Calculated properties

1. Y2AlGe2Si [Pnma]: anisotropic Eliashberg theory in r2SCAN anisotropic Migdal–Eliashberg critical temperature Tc (r²SCAN, SOC-corrected where applicable) 5.2 K
2. pyrite-type RhSe2: anisotropic Eliashberg theory in r2SCAN anisotropic Migdal–Eliashberg critical temperature Tc (r²SCAN, SOC-corrected where applicable) 10.9 K
3. CaYIn [P6_3/mmc]: anisotropic Eliashberg theory in r2SCAN anisotropic Migdal–Eliashberg critical temperature Tc (r²SCAN, SOC-corrected where applicable) 0.0 K
4. BaCa6Mg6 [R3m], spin-orbit: if heavy: anisotropic Eliashberg theory in r2SCAN anisotropic Migdal–Eliashberg critical temperature Tc (r²SCAN, SOC-corrected where applicable) 0.0 K
5. thiospinel CuRh2S4: anisotropic Eliashberg theory in r2SCAN anisotropic Migdal–Eliashberg critical temperature Tc (r²SCAN, SOC-corrected where applicable) 3.2 K
6. Ti8ON7 [Fm-3m]: anisotropic Eliashberg theory in r2SCAN anisotropic Migdal–Eliashberg critical temperature Tc (r²SCAN, SOC-corrected where applicable) 8.8 K
7. Rh2Zn3 [I4/mmm], spin-orbit: if heavy: anisotropic Eliashberg theory in r2SCAN anisotropic Migdal–Eliashberg critical temperature Tc (r²SCAN, SOC-corrected where applicable) 0.0 K
8. KSc3Se4 [R-3m], spin-orbit: if heavy: anisotropic Eliashberg theory in r2SCAN anisotropic Migdal–Eliashberg critical temperature Tc (r²SCAN, SOC-corrected where applicable) 5.7 K